First-principles data

AlTa2W8 (C2/m)
functional: r2SCAN
Al-site bond length averaged over the 8 nearest neighbours: 2.777 Å